Calculated properties

YFe6Ga6 (space group Immm) was studied in DFT (r2SCAN), where its volume equals 14 Å³/atom.
Within DFT (r2SCAN), NiVO(PO$_4$) (space group #15) is found to have a volume of 11 Å³/atom.
Sn2GeO6 (space group P42/mnm) was studied in DFT (r2SCAN), where its energy of formation equals -1.8 eV/atom.
Within r2SCAN+U, Li$_4$Ni$_3$F$_{12}$ (space group #148) is found to have an energy of formation of -2.5 eV/atom.
Within r2SCAN+U, K$_2$CoPdF$_6$ (space group #83) is found to have a density of 4.13 g/cm³ and an energy above competing phases of 8 meV/atom.
RbCu$_2$F$_5$ (space group #15) was studied in a study of an altermagnet's splitting in HSE06 (with r2SCAN+rVV10's k-mesh correction), where its mean altermagnetic splitting in HSE06 equals 0.069 eV.
Within DFT (r2SCAN), YNiPt$_2$ (space group #194) is found to have a volume of 18 Å³/atom.
Cs$_2$Ba$_2$V$_3$F$_{12}$ (space group #147) was studied in r2SCAN+rVV10, where its energy of formation equals -3.4 eV/atom.
Within DFT (r2SCAN), ThHfN$_3$ (space group #64) is found to have a net moment of 0.0 μB/atom.
pyrite-type NiSe2 (space group Pa-3) was studied in DFT-PBE, where its density equals 6.88 g/cm³, its energy above competing phases equals 42 meV/atom, its cohesive energy equals 3.56 eV/atom and its states at Fermi level equals 0.61 per eV per atom. When NiSe2 (Pa-3) is measured, the density is 6.7948 g/cm³ (300 K).
Ba$_4$P$_2$S (space group #122) was studied in r2SCAN+rVV10, where its energy of formation equals -1.6 eV/atom.
Within DFT-PBE, La$_2$IrSi$_2$ (space group #9) is found to have a volume of 22 Å³/atom.
Within r2SCAN+D4, SbSeOF7 (space group P1) is found to have a volume of 15 Å³/atom.
double perovskite La$_2$MgRuO$_6$ was studied in DFT (r2SCAN), where its volume equals 12 Å³/atom.
Mg12Ni2Pb3 (space group I4/mmm) was studied in DFT (r2SCAN), where its energy of formation equals -0.1 eV/atom.
CuFeF$_6$ (space group #11) was studied in DFT (r2SCAN), where its net moment equals 0.0 μB/atom.